{"formula": "amorphous phase of HfAl2O5", "case": "reaction Hf-O + HCl → Hf-Cl + H-O of one molecule with one Hf-O bond, at one 2.3 Å bond chosen for a low-lying TS, where the attacked Hf has 7 O neighbors and the leaving O has 2 Al and 1 Hf, at 99° and 128° to the bond", "xc": "r²SCAN+rVV10", "remark": "this method missed its lab check on reaction energies; a learned potential made the glass; other bonds change too; the search is unsure in glasses with a metal; the molecule falls apart with no barrier; the attacked bond doesn't fully break; includes a lasting rearrangement of the glass", "free energy of reaction (each gas at 1 bar, 25 °C) [eV]": 0.18, "free energy of reaction (each gas at 1 bar, 400 °C) [eV]": 0.78, "free energy of reaction (each gas at 1 bar, 900 °C) [eV]": 1.55}